{"formula": "CsCl-type TiTc(310)", "xc": "r2SCAN", "E_vac − EF [eV]": 3.72}